Calculated properties

| Compound | Case | Theory | Remark | Isotropic hyperfine constant A_iso of ¹¹⁵In [MHz] | ¹¹⁵In A-tensor principal value (smallest by absolute value) [MHz] | ¹¹⁵In A-tensor principal value (middle by absolute value) [MHz] | ¹¹⁵In HFCC (largest-magnitude principal component) [MHz] |
|---|---|---|---|---|---|---|---|
| non-crystalline InGaZnO₄ | In atom (neighbours O at 2.09, 2.12, 2.13 and 2.24 Å; H at 2.12 Å; nearest metal Ga at 3.27 Å; 2.12 Å from the defect) at an O vacancy holding one H (charge 0; as H on metal; the missing O was bonded to 3 In and 1 Zn; nearest metals Zn at 1.8 Å, In at 1.9 Å, In at 2.3 Å, In at 2.3 Å and Ga at 3.5 Å) | LAK on r2SCAN geometries | not checked against measurements; a learned potential made the glass; it may ionize in a larger cell; the isotropic part lacks core polarization; this form is never the stable one in HSE06 | 319 | 301 | 302 | 354 |
| amorphous In-Ga-Zn-O (In:Ga:Zn = 1:1:2) | In atom (neighbours O at 2.07, 2.12, 2.17, 2.20, 2.45 and 2.48 Å; nearest metal Ga at 3.09 Å; 4.79 Å from the defect) at an O vacancy holding one H (charge 0; as H on metal; the missing O was bonded to 2 In and 2 Zn; nearest metals In at 2.0 Å, Zn at 2.1 Å, In at 2.2 Å, Zn at 2.2 Å and Zn at 3.5 Å) | HSE06 on r2SCAN geometries | not checked against measurements; a learned potential made the glass; this method's Ga and In couplings were 30 to 70% too small in two measured radicals; the isotropic part lacks core polarization; this form is never the stable one in HSE06 | 53.5 | 52.4 | 52.5 | 55.7 |
| amorphous In-Ga-Zn-O (In:Ga:Zn = 5:1:3) | In atom (neighbours O at 2.13, 2.18, 2.19, 2.20 and 2.60 Å; nearest metal Zn at 3.06 Å; 2.04 Å from the defect) with the most spin in its sphere at an O vacancy with one H 2.4 Å away (charge 0; as H on metal; the missing O was bonded to 2 In, 1 Ga and 1 Zn; the metals nearest to the vacant site are In at 2.0 Å, In at 2.0 Å, In at 2.6 Å, In at 3.3 Å and Ga at 3.5 Å) | r2SCAN meta-GGA | not checked against measurements; a learned potential made the glass; the structure isn't a minimum in HSE06; it may ionize in a larger cell; this method's Ga and In couplings were 30 to 70% too small in two measured radicals; the isotropic part lacks core polarization; this form is never the stable one in HSE06 | 2819 | 2772 | 2773 | 2913 |
| non-crystalline In-Zn oxide of metal composition In:Zn = 1:5 | In atom (neighbours O at 2.13, 2.15, 2.17, 2.23, 2.32 and 2.36 Å; nearest metal Zn at 3.15 Å; 5.19 Å from the defect) at an O vacancy with one H 2.7 Å away (charge 0; as H on metal; the missing O was bonded to 1 In and 2 Zn; the metals nearest to the vacant site are In at 1.7 Å, Zn at 2.2 Å, Zn at 2.5 Å, Zn at 2.6 Å and Zn at 3.1 Å) | LAK on r2SCAN geometries | not checked against measurements; a learned potential made the glass; the isotropic part lacks core polarization; this form is never the stable one in HSE06 | -17.0 | -15.5 | -17.7 | -17.8 |